DFT results

the aqueous cleavage of the Ga-O bond of Ga(OH)2(H2O)-OGa(OH)2(H2O) (a cluster model of Ga2O3) by HBr, 3 further explicit waters, etchant at 1 mol/L, its parts already together, a path on which the metal first binds the new group by ωB97M-V/SMD//B3LYP-D4 (remark: this method missed its lab check; the metal has fewer neighbors than in many solids, so may react far more easily than its film; the metal may hold too few waters; ωB97M-V's barriers on metals are below measured ones; forms with a further bridge, which can be much lower, were left out) -> ΔG‡(25 °C, largest rise from reactants or any earlier minimum) 34.2 kJ mol⁻¹, log10(k_Eyring/s⁻¹) per bond at 25 °C with 1 mol/L pre-associated etchant 6.8
decomposition of chemisorbed or physisorbed AlH(CH3)Cl to surface-bound AlH(CH3) and Cl on Al/Ir-terminated IrAl(110) by r2SCAN+rVV10//rev-vdW-DF2 (remark: the same calculation in rev-vdW-DF2 missed its lab check; a bond is so stretched that an adsorbate may be little more than its pieces) -> activation energy from the adsorbed reactant 0.19 eV
gas-phase abstraction Sc(MeCp)3 + H → Sc(cyclo[C(CH2)CHCHCHCH])(MeCp)2 + H2 by PW6B95-D3(BJ)//ωB97X-D3(BJ) (remark: the same calculation in ωB97M-V missed its lab check on activation energies) -> enthalpy barrier at 298 K with respect to the free reactants on the doublet potential energy surface 6.3 kJ mol⁻¹
Hf in place of Al at the 180° domain wall on (10-10) in wurtzite AlN, the zigzag inversion boundary IDB*, charge +1, one defect per 93 Å² of wall by r2SCAN on r2SCAN+rVV10 geometries (remark: not checked against measurements; uncorrected for its images' field, which can attract the wall) -> defect binding energy at the domain wall, where positive values favour binding 0.023 eV, abs(E_domain 1 − E_domain 2) of the defect 0.000 eV
interstitial F in amorphous In-Zn oxide (In:Zn = 5:1), charge -1, as a fluoride ion, with F bonded to In at 2.16 Å, In at 2.40 Å, In at 2.47 Å, In at 2.50 Å by r2SCAN (remark: a learned potential made the glass) -> ω_max of the defect (harmonic, host fixed) 381 cm-1, AIM charge q(F) of that atom -0.81 e
clean monoclinic ZrO2(-111), ordered monolayer of the thiol C10H5F17S (R-SH → RS* + H*, R = 1H,1H,2H,2H-perfluorodecyl, H* on a surface anion), coverage 3.38 molecules nm⁻², 3 per surface cell by optB88-vdW on rev-vdW-DF2 geometries (remark: not checked against measurements; protons moved, so the layer isn't quite the equation's product) -> energy of reaction per attached molecule starting from the unfunctionalised substrate and the gas (negative if downhill) -2.35 eV
AlMe3 adsorbed on GaN(0001), with H on three in four of the top Ga atoms, non-dissociative adsorption, θ = 0.95 nm⁻² by HSE06-D3//r2SCAN+rVV10 (remark: not checked against measurements; the slab has an unscreened polarization field; counts from the monomer, though the vapour can be largely dimers; a bond of the surface opens) -> adsorption energy (negative if bound) -1.85 eV
Mn–Sn pair (neutral atoms, isolated), state: lowest found, energy reference: free atoms by scalar-relativistic LDA (remark: not checked against measurements) -> potential energy of interaction with the atoms 1.3 Å apart 41.81 eV, potential energy of interaction with the atoms 1.4 Å apart 26.71 eV, potential energy of interaction with the atoms 1.5 Å apart 16.60 eV, potential energy of interaction with the atoms 1.6 Å apart 9.879 eV, potential energy of interaction with the atoms 1.8 Å apart 2.426 eV, potential energy of interaction with the atoms 2 Å apart -0.964 eV
Ti3 cluster adsorbed on clean MgO(100), unreacted with the surface by PBEsol (remark: the same calculation in r2SCAN+rVV10 missed its lab check) -> energy of the heaped or upright form less the flat-lying form 0.90 eV
otherwise H-passivated Ge(001)-2×1 surface, reaction SiH2(g) → SiH2* (addition to dangling bonds; the Si atom bridges the two sites) at the two atoms of one dimer (bare Ge and bare Ge), 2.56 nm² supercell by HSE06-D3(BJ)//r2SCAN+rVV10 with a ωB97M-V cluster correction (remark: not checked against measurements; a structure isn't fully relaxed) -> reaction energy from separated reactants to product -2.98 eV
pristine TiN (100) facet, O atom (bonded to O, and to Ti of the surface; one of 2 alike) of intact adsorbed O3, 0.86 nm⁻² coverage by r2SCAN+rVV10 (remark: at best metastable, as a reacted form is lower) -> oxygen–oxygen bond length 1.43 Å, bond length between adsorbate O and surface Ti 1.88 Å, height relative to the topmost heavy atom of the surface before adsorption 2.0 Å
gaseous HfH2, name: hafnium dihydride by PBE0-D3(BJ)//ωB97X-D3(BJ) (remark: not checked against measurements) -> vertical ionization potential 7.28 eV, adiabatic ionization energy (AIE) 7.02 eV, E(neutral) − E(anion) with both at the neutral equilibrium geometry 0.53 eV, adiabatic electron affinity (AEA) 0.59 eV, vertical photodetachment energy of the anion 0.70 eV
theta-Al2O3, hydrogen at an interstitial site (H_{i}), ground-state configuration along the migration path by r2SCAN (remark: not checked against measurements) -> charge-state -1 relaxation volume, Fermi level pinned to the valence band edge 5.7 Å^3, V_rel (q = -1, EF = CBM) -1.5 Å^3
polar orthorhombic (Pca21) Hf0.5Zr0.5O2 with La on 6.25% of the cation sites, Sc on 6.25% of the cation sites and compensating vacancies on 3.12% of the O sites, stress-free, one quasi-random Hf14Zr14La2Sc2O62 cell, single domain, axis 1 the long one and 3 along the polarization as counted from fluorite by PBEsol (remark: not checked against measurements; the polar phase is strongly distorted) -> stiffness coefficient C44 66 GPa, stiffness coefficient C55 53 GPa, stiffness coefficient C66 85 GPa
β polymorph of Ga2O3 (C2/m) with 6.3×10²⁰ zirconium atoms per cm³ in place of 1.67% of its gallium atoms, dopants: neutral and periodic, site neighbors: 6 O, lattice: undoped r2SCAN, SOC: off by LAK on r2SCAN geometries (remark: the same calculation in HSE06 missed its lab check) -> conductivity effective mass along a for the undoped host with rigid bands filled to the same electron concentration 0.400 m0, b-axis optical effective mass of the pure host with the Fermi level rigidly shifted to give the same electron density 0.393 m0, optical effective mass perpendicular to the ab plane of the undoped host in the rigid-band approximation at the same electron concentration 0.386 m0
Ru6 cluster on Ag(111), most stable structure located, not reacted with the substrate by PBEsol (remark: the same calculation in r2SCAN+rVV10 missed its lab check; the program warned about an electronic state) -> Eb = [n E_adatom/slab − E_cluster/slab − (n − 1) E_slab]/n 2.45 eV, single-atom removal energy, referenced to an isolated adatom on the surface 3.41 eV, E_f/atom, referenced to the bulk metal 2.27 eV, average binding energy per atom of the supported cluster, free-atom reference (positive = bound) 5.50 eV, fragmentation energy into adsorbed clusters of 4 and 2 atoms 3.67 eV, fragmentation energy into adsorbed clusters of 3 and 3 atoms 4.24 eV
m-ZrO2 (-111) slab in vacuum (P21/c, 6 cation layers), clean surfaces, 2 Y substituting for Zr and 1 O vacancy per 44 Å² cell, dopants in the subsurface (second) cation layer by one-shot HSE06 on r2SCAN+rVV10 orbitals and geometries (remark: not checked against measurements) -> solution energy relative to bixbyite Y2O3 and monoclinic ZrO2 0.438 eV per Y
5-layer stack of WSe2 in AbA BcB CaC AcA BaB stacking, stacking sequence read from the bottom up, capital letters denote anions by r2SCAN+rVV10 (remark: not checked against measurements) -> Γ-point valence band edge referenced to the upper vacuum level -5.034 eV, proportion of the valence-band-edge state localised in layer 1 from the bottom 2 %, proportion of the valence-band-edge state localised in layer 2 from the bottom 18 %, proportion of the valence-band-edge state localised in layer 3 from the bottom 41 %, proportion of the valence-band-edge state localised in layer 4 from the bottom 32 %, proportion of the valence-band-edge state localised in layer 5 from the bottom 6 %
unsupported (011) nanosheet comprising 8 cationic layers of orthorhombic Pca21-HfO2, polarization along c, 1 OH⁻ adsorbed on the positive surface and 1 H⁺ on the negative surface per 37 Å² cell by one-shot HSE06 on r2SCAN+rVV10 orbitals and geometries (remark: not checked against measurements; sensitive to the arrangement of H; the k-mesh can miss a band edge) -> bulk-based EA of the positively polarized surface 1.98 eV, bulk-based EA of the negatively polarized surface 0.66 eV
Si(100)-(2×1):F with one F on each dimer atom, etch step (*Si)2(*SiF)Si• + CF4(g) → (*Si)2(*SiF)SiF + CF3(g) (the dangling bond taking F from CF4), 1.18 nm² supercell by transition-state theory on HSE06-D3(BJ)//r2SCAN+rVV10 (remark: this method missed its lab check on barriers; semilocal DFT tends to lower or remove radicals' barriers) -> log10 r (r in s⁻¹ per free site) from the gas phase at 1 Torr, 25 °C -18.8, log10 r (r in s⁻¹ per free site) from the gas phase at 1 Torr, 250 °C -9.3, log10 r (r in s⁻¹ per free site) from the gas phase at 1 Torr, 600 °C -4.0, base-10 logarithm of the forward rate constant in s⁻¹ at 25 °C, with the adsorbed state as the initial state -10.7, base-10 logarithm of the forward rate constant in s⁻¹ at 250 °C, with the adsorbed state as the initial state -0.5
surface reaction RuH2_ads + H_ads → RuH_ads + H2_ads on Ru/Si-terminated CsCl-structure RuSi(110) by r2SCAN+rVV10//rev-vdW-DF2 (remark: this method puts whole depositions too far uphill) -> reaction energy at infinite separation of the adsorbed species 0.51 eV
amorphous indium-zinc oxide (1:3 In:Zn), O atom (bonded to 1 In and 3 Zn; to 4 Zn without the defect; 2.57 Å from the defect) at an O vacancy (charge +2; the missing O was bonded to 1 In and 3 Zn; nearest metals Zn at 1.7 Å, In at 2.0 Å, Zn at 2.6 Å, Zn at 3.1 Å and Zn at 3.2 Å) by HSE06 on r2SCAN geometries (remark: such values missed their lab check; a learned potential made the glass; the sign means little, as η is near 1) -> ¹⁷O C_Q 2.69 MHz
MoO3 (amorphous, OH: 4.1 nm⁻², Mo native oxide model) vs SiO2 (amorphous, OH: 4.1 nm⁻²), initial uptake of HfI4 with no inhibitor, under 10 Pa of precursor by transition-state theory on rev-vdW-DF2//r2SCAN+rVV10 (no better than guessing on published processes) (remark: this method missed its lab check on sticking probabilities; first steps on ideal surfaces, not a film's selectivity; one patch of a glass that a learned potential made; the reference surface relaxed to a lower form; the slab has a lower form; this approach missed its lab check on selectivity) -> log10 of the uptake rate on oxidised Mo over that on SiO2 at 150 °C 0.0, log10 of the uptake rate on oxidised Mo over that on SiO2 at 250 °C 0.0, log10 of the uptake rate on oxidised Mo over that on SiO2 at 350 °C 0.1
SiO2 on Si(110), Si dangling bond (backed by two O and one Si) (charge 0; spin moment 1 μB; 1.4 Å into the amorphous SiO2 from the interface; nearest its centre are Si at 0.0 Å, O at 1.6 Å and O at 1.6 Å) in a stack by PBEsol on HSE06 geometries (remark: atoms' shifts narrowly missed their lab check; one small model of the interface) -> change in initial-state O 1s binding energy caused by the defect at one atom 3.7 Å from its centre 0.01 eV, defect-induced O 1s core-level binding energy shift (initial-state approximation, mean of 3 atoms at 3.8 Å from the defect centre) 0.04 eV, defect-induced O 1s core-level binding energy shift (initial-state approximation, mean of 2 atoms at 4.2 Å from the defect centre) 0.04 eV
α-quartz SiO2(0001) with 9.7 geminal silanols per nm², etch step (*O)Si(OH)3 + HCOOH(g) → *OH + Si(OCHO)(OH)3(g) (HCOOH breaking the last Si-O back bond; once the site has reacted with 1 H2O), 1.44 nm² cell by transition-state theory on HSE06-D3(BJ)//r2SCAN+rVV10 (remark: r2SCAN+rVV10 missed its lab check on barriers) -> log10 r (r in s⁻¹ per free site) from the gas phase at 1 Torr, 250 °C -16.5, log10 r (r in s⁻¹ per free site) from the gas phase at 1 Torr, 600 °C -9.9, base-10 logarithm of the forward rate constant in s⁻¹ at 25 °C, with the adsorbed state as the initial state -29.1, base-10 logarithm of the forward rate constant in s⁻¹ at 250 °C, with the adsorbed state as the initial state -11.9, base-10 logarithm of the forward rate constant in s⁻¹ at 600 °C, with the adsorbed state as the initial state -2.7
(Ca, Si)-codoped w-GaN with Ca on 12.5% and Si on 12.5% of cation sites, unstressed single-domain crystal, disorder represented by a single Ga36Ca6Si6N48 quasirandom cell by HSE06 (remark: the same calculation in r2SCAN+rVV10 missed its lab check) -> 33 component of the piezoelectric strain tensor d 3.6 pm/V, 31 component of the piezoelectric strain tensor d -1.7 pm/V, 15 component of the piezoelectric strain tensor d -3.6 pm/V, thin-film piezoelectric coefficient d33,f along c, substrate-clamped 2.56 pm/V
near-interfacial H_i defect in an a-HfO2/a-InGaZn4O7 stack, 5.8 Å from interface 2 in a-HfO2, bonded to 1 O for q = +1 and to 2 Hf for q = -1, EF at the VBM of a-InGaZn4O7, relative to H2 molecules by HISS (remark: one site in one model; not checked against measurements) -> E_f (q = 0) 2.48 eV, E_f (q = -1) 5.14 eV
ZrO2:(Ba,W) in the polar Pca2₁ phase, on 6.25% and 6.25% of cation sites respectively, no applied stress, random alloy modelled by one Zr28Ba2W2O64 SQS, single-domain, axis convention: 1 the longest axis, 3 parallel to P on the fluorite-referenced branch by HSE06 (remark: not checked against measurements; the polar phase is strongly distorted; functionals disagree widely) -> thin-film piezoelectric coefficient d33,f along c, substrate-clamped -12.41 pm/V
a single Rh adatom at an A step (with a square microfacet) of Cu(111) by PBEsol (remark: the adatom is metastable, as it's lower once it enters or rearranges the surface) -> energy change on moving from the terrace to the foot of the step -1.168 eV
RhO(CH2CHCHCH2)* → Rh(CH2CHCHCH2)* + O* on Rh(211) by optB88-vdW//rev-vdW-DF2 (remark: the same calculation in rev-vdW-DF2 missed its lab check) -> activation energy from the adsorbed reactant 0.21 eV
Ir (space group Fm-3m), free-standing 1.16 nm thick (100) film, 6 atomic layers, with 6.7 Cl atoms/nm² adsorbed in an ordered layer on the top face, 300 K, current along [001] by PBEsol + non-self-consistent spin-orbit coupling on rescaled r2SCAN geometries (remark: not checked against measurements) -> width-normalized ballistic conductance at ΔEF = -0.2 eV 18.7 G₀/nm, width-normalized ballistic conductance at ΔEF = -0.1 eV 18.2 G₀/nm, width-normalized ballistic conductance at ΔEF = +0.1 eV 17.6 G₀/nm, width-normalized ballistic conductance at ΔEF = +0.2 eV 17.5 G₀/nm
gaseous Al(iPr)2, name: diisopropylaluminium by ωB97M-V//ωB97X-D3(BJ) -> adiabatic ionization energy (AIE) 5.82 eV